DFT results

* ZnAg4Mg2Ba in No. 166, (11-20) facet, film 11.5 angstroms in thickness: PET-OMAD-S (machine-learned potential) surface energy 0.69 J/m²
* Al6MoNb in No. 12, Ta dopant on a Nb site, 1/4 substitution: optB88-vdW average DOS within approximately ±0.4 eV of the Fermi level 0.317 states/eV per atom, degree of spin polarisation around E_F 11.16 %, total spin magnetic moment of the cell 2.014 μ_B, largest atomic spin magnetic moment 0.409 μ_B
* CdPbI4 in No. 12, 2D slab, 2 layers thick: HSE06+D3 cleavage energy 0.13 J/m²
* Sn2PbK2Se4 in No. 12: PBEsol bulk modulus K 23 GPa